DFT results

* ScMn₄Al₈ (I4/mmm, tetragonal), point defect Al_Mn[0], cell size N_atoms = 26: BLYP density of states within about 0.4 eV of the Fermi level 0.601 states/eV per atom